[MACE-MPA-0 (machine-learned potential)] CoNiAl5 in Cm: V/N = 14.0 Å^3/atom